Ag (ε_[111] = +0.8%, uniaxial) was studied in r²SCAN, where its ρλ figure of merit for basal-plane transport equals 8.513 10⁻¹⁶ Ω m², its ρ × λ parallel to the c axis equals 8.582 10⁻¹⁶ Ω m², its E(ε) − E(0) equals 0.324 meV per atom and its stress along the uniaxial loading direction (positive for tension) equals 0.930 GPa.
Within PBEsol, RhSrGe2Si (I4mm, no. 107) is found to have a ρλ figure of merit for basal-plane transport of 19.80 10⁻¹⁶ Ω m², a ρ × λ parallel to the c axis of 13.19 10⁻¹⁶ Ω m², an isotropic Poisson ratio (VRH) of 0.293, a longitudinal acoustic velocity (polycrystalline average) of 4.962 km s⁻¹, a transverse elastic wave velocity in the polycrystal of 2.685 km s⁻¹ and a θD^el of 334.1 K.
Within r²SCAN, NiRuMo2 (I4/mmm, no. 139) is found to have a ρλ figure of merit for basal-plane transport of 6.992 10⁻¹⁶ Ω m², a ρ × λ parallel to the c axis of 10.12 10⁻¹⁶ Ω m² and an energy difference ΔE with respect to the P4/mmm phase of 10.82 meV per atom.
CuIr2 (P-3m1) was studied in LDA, where its ρλ figure of merit for basal-plane transport equals 5.769 10⁻¹⁶ Ω m² and its ρ × λ parallel to the c axis equals 6.213 10⁻¹⁶ Ω m².
Ta (Im-3m, no. 229) (ε_[001] = -1%, uniaxial) was studied in AM05, where its ρλ figure of merit for basal-plane transport equals 4.295 10⁻¹⁶ Ω m² and its ρ × λ parallel to the c axis equals 4.101 10⁻¹⁶ Ω m².
Within r²SCAN, InPdCuLa (R3m, no. 160) (lattice parameters set to LaPtPdIn values) is found to have a ρλ figure of merit for basal-plane transport of 9.928 10⁻¹⁶ Ω m² and a ρ × λ parallel to the c axis of 21.98 10⁻¹⁶ Ω m².
Within PBEsol, SnSr2BaC (P4/mmm, no. 123) is found to have a ρλ figure of merit for basal-plane transport of 27.16 10⁻¹⁶ Ω m², a ρ × λ parallel to the c axis of 9.463 10⁻¹⁶ Ω m², an isotropic Poisson ratio (VRH) of 0.242, a longitudinal acoustic velocity (polycrystalline average) of 3.565 km s⁻¹, a transverse elastic wave velocity in the polycrystal of 2.080 km s⁻¹ and a θD^el of 219.8 K.
ZrLaAs2 (R-3m, no. 166) was studied in r2SCAN+rVV10, where its ρλ figure of merit for basal-plane transport equals 17.00 10⁻¹⁶ Ω m² and its ρ × λ parallel to the c axis equals 18.67 10⁻¹⁶ Ω m².
Within PBEsol, Y4La (I4/m, no. 87) is found to have a ρλ figure of merit for basal-plane transport of 17.42 10⁻¹⁶ Ω m², a ρ × λ parallel to the c axis of 10.60 10⁻¹⁶ Ω m², an isotropic Poisson ratio (VRH) of 0.260, a longitudinal acoustic velocity (polycrystalline average) of 3.645 km s⁻¹, a transverse elastic wave velocity in the polycrystal of 2.075 km s⁻¹ and a θD^el of 216.9 K.
ZrSc3Sb2 (P-4m2, no. 115) was studied in PBEsol, where its ρλ figure of merit for basal-plane transport equals 14.36 10⁻¹⁶ Ω m², its ρ × λ parallel to the c axis equals 44.71 10⁻¹⁶ Ω m², its isotropic Poisson ratio (VRH) equals 0.295, its longitudinal acoustic velocity (polycrystalline average) equals 4.926 km s⁻¹, its transverse elastic wave velocity in the polycrystal equals 2.658 km s⁻¹ and its θD^el equals 313.2 K.
PdPt (P-6m2, no. 187) was studied in r²SCAN, where its ρλ figure of merit for basal-plane transport equals 4.037 10⁻¹⁶ Ω m², its ρ × λ parallel to the c axis equals 11.00 10⁻¹⁶ Ω m² and its energy relative to the CuPt-type phase equals 49.79 meV per atom.
Within r²SCAN, RuRh3 (I4/mmm) is found to have a ρλ figure of merit for basal-plane transport of 3.769 10⁻¹⁶ Ω m² and a ρ × λ parallel to the c axis of 4.302 10⁻¹⁶ Ω m².
PtRh (P4/nmm, no. 129) was studied in PBEsol, where its ρλ figure of merit for basal-plane transport equals 3.921 10⁻¹⁶ Ω m² and its ρ × λ parallel to the c axis equals 5.480 10⁻¹⁶ Ω m².
NiAs-type TiAs (P6_3/mmc, no. 194) (at a pressure of 2 GPa) was studied in PBEsol, where its ρλ figure of merit for basal-plane transport equals 16.70 10⁻¹⁶ Ω m² and its ρ × λ parallel to the c axis equals 8.937 10⁻¹⁶ Ω m².
Within PBEsol, VWTaC3 (R3, no. 146) is found to have a ρλ figure of merit for basal-plane transport of 7.448 10⁻¹⁶ Ω m², a ρ × λ parallel to the c axis of 9.339 10⁻¹⁶ Ω m², an isotropic Poisson ratio (VRH) of 0.275, a longitudinal acoustic velocity (polycrystalline average) of 6.830 km s⁻¹, a transverse elastic wave velocity in the polycrystal of 3.807 km s⁻¹ and a θD^el of 581.0 K.
HfTiAu2 (P4mm) was studied in r²SCAN, where its ρλ figure of merit for basal-plane transport equals 12.33 10⁻¹⁶ Ω m² and its ρ × λ parallel to the c axis equals 23.74 10⁻¹⁶ Ω m².
Within PBEsol, MoAs (P-6m2, no. 187) (ε_[0001] = -3%, uniaxial) is found to have a ρλ figure of merit for basal-plane transport of 13.26 10⁻¹⁶ Ω m², a ρ × λ parallel to the c axis of 9.756 10⁻¹⁶ Ω m², an E(ε) − E(0) of 14.08 meV per atom and a stress along the uniaxial loading direction (positive for tension) of -9.511 GPa.
V3Nb (P4/mmm) was studied in PBEsol, where its ρλ figure of merit for basal-plane transport equals 3.967 10⁻¹⁶ Ω m² and its ρ × λ parallel to the c axis equals 3.663 10⁻¹⁶ Ω m².
Within r²SCAN, YHfIn2 (P4/mmm) is found to have a ρλ figure of merit for basal-plane transport of 18.58 10⁻¹⁶ Ω m² and a ρ × λ parallel to the c axis of 11.09 10⁻¹⁶ Ω m².
ScTe (P-6m2, no. 187) was studied in rSCAN, where its ρλ figure of merit for basal-plane transport equals 11.79 10⁻¹⁶ Ω m² and its ρ × λ parallel to the c axis equals 13.80 10⁻¹⁶ Ω m².
Within r²SCAN, ZnIn2Zr (I4/mmm, no. 139) is found to have a ρλ figure of merit for basal-plane transport of 11.60 10⁻¹⁶ Ω m² and a ρ × λ parallel to the c axis of 10.73 10⁻¹⁶ Ω m².
Within BEEF-vdW, AgPd (P-6m2, no. 187) is found to have a ρλ figure of merit for basal-plane transport of 8.751 10⁻¹⁶ Ω m² and a ρ × λ parallel to the c axis of 13.73 10⁻¹⁶ Ω m².
Within r²SCAN, Pt3Mo (I4/mmm, no. 139) is found to have a ρλ figure of merit for basal-plane transport of 7.528 10⁻¹⁶ Ω m² and a ρ × λ parallel to the c axis of 14.64 10⁻¹⁶ Ω m².
Within r2SCAN-L, MgB (R-3m, no. 166) is found to have a ρλ figure of merit for basal-plane transport of 11.41 10⁻¹⁶ Ω m² and a ρ × λ parallel to the c axis of 19.04 10⁻¹⁶ Ω m².
Nb2IrPd (P4/mmm) was studied in r²SCAN, where its ρλ figure of merit for basal-plane transport equals 6.070 10⁻¹⁶ Ω m² and its ρ × λ parallel to the c axis equals 9.930 10⁻¹⁶ Ω m².
Cu3Ni (I4/mmm, no. 139) was studied in PBEsol, where its ρλ figure of merit for basal-plane transport equals 8.498 10⁻¹⁶ Ω m² and its ρ × λ parallel to the c axis equals 7.267 10⁻¹⁶ Ω m².
Sn2RuNiLa (I-4m2, no. 119) was studied in PBEsol, where its ρλ figure of merit for basal-plane transport equals 21.74 10⁻¹⁶ Ω m², its ρ × λ parallel to the c axis equals 11.28 10⁻¹⁶ Ω m², its isotropic Poisson ratio (VRH) equals 0.346, its longitudinal acoustic velocity (polycrystalline average) equals 4.257 km s⁻¹, its transverse elastic wave velocity in the polycrystal equals 2.066 km s⁻¹ and its θD^el equals 250.6 K.
PtCoSi4 (P4/mmm, no. 123) was studied in PBEsol, where its ρλ figure of merit for basal-plane transport equals 15.30 10⁻¹⁶ Ω m², its ρ × λ parallel to the c axis equals 19.21 10⁻¹⁶ Ω m², its isotropic Poisson ratio (VRH) equals 0.366, its longitudinal acoustic velocity (polycrystalline average) equals 5.835 km s⁻¹, its transverse elastic wave velocity in the polycrystal equals 2.683 km s⁻¹ and its θD^el equals 372.9 K.
LaIrAu (P-6m2) was studied in r²SCAN, where its ρλ figure of merit for basal-plane transport equals 12.75 10⁻¹⁶ Ω m² and its ρ × λ parallel to the c axis equals 25.86 10⁻¹⁶ Ω m².
Within N12, La2Rh (P-3m1) is found to have a ρλ figure of merit for basal-plane transport of 13.27 10⁻¹⁶ Ω m² and a ρ × λ parallel to the c axis of 14.13 10⁻¹⁶ Ω m².
SnZnHfSc (P4mm, no. 99) was studied in r²SCAN, where its ρλ figure of merit for basal-plane transport equals 11.22 10⁻¹⁶ Ω m² and its ρ × λ parallel to the c axis equals 18.54 10⁻¹⁶ Ω m².
Sc2SeP (R-3m) was studied in r²SCAN, where its ρλ figure of merit for basal-plane transport equals 13.19 10⁻¹⁶ Ω m².